Simulation summary

Task: estimate the ωB97M(2) with measured sublimation enthalpies and rev-vdW-DF2's formation energy of the solid result for the reaction Sc(Me-amd)3(g) + SiH4(g) → ScSi(s) + 3 C2H2(g) + 6 HCN(g) + 19/2 H2(g) (Me-amd: N,N'-dimethylacetamidinate) (remark: the same calculation in ωB97M-V missed its lab check).
Answer: 298 K reaction enthalpy 17.53 eV